Simulation summary

Compound	Space group	Theory	Result
monoclinic Pd8Zn2Zr	C2/m, monoclinic	r²SCAN	energy of formation -0.53 eV/atom
orthorhombic C10H12Br6N4O	Fdd2, orthorhombic	r²SCAN+rVV10	nearest neighbours (H–Br) 2.22 Å